Computed values

[PET-OMat-S (machine-learned potential)] AuAgCu2In2 (space group P-6m2): lowest optical phonon at the zone centre (negative if imaginary) = -47.85 cm⁻¹
[rev-vdW-DF2] NbS₂ (space group #164): lowest optical phonon at the zone centre (negative if imaginary) = 219.1 cm⁻¹
[PET-OMat-S (machine-learned potential)] GeSiS4 (space group I-4), +3% uniaxial strain along [001], other dimensions held: lowest optical phonon at the zone centre (negative if imaginary) = 93.04 cm⁻¹
[DFT-PBE] ZnTa₂Si (space group #47), at the lattice parameters of Ta₂ZnGe: lowest optical phonon at the zone centre (negative if imaginary) = -53.62 cm⁻¹
[DFT-PBEsol] hexagonal NiSe (space group #194), under 7.5 GPa pressure: lowest optical phonon at the zone centre (negative if imaginary) = 114.1 cm⁻¹
[GFN1-xTB (tight binding)] ReMo₃S₈ (space group #25) (remark: doubtful: it relaxed to a cell whose proportions differ from the given one's by over 8%): lowest optical phonon at the zone centre (negative if imaginary) = 18.39 cm⁻¹
[DFT-r2SCAN] Al₂O₃ (space group #160), biaxially strained by +1.5% in the (0001) plane, cell otherwise fixed: lowest optical phonon at the zone centre (negative if imaginary) = 223.8 cm⁻¹
[MACE-MPA-0 (machine-learned potential)] SnPbSr₂O₆ (space group #12): lowest optical phonon at the zone centre (negative if imaginary) = 66.80 cm⁻¹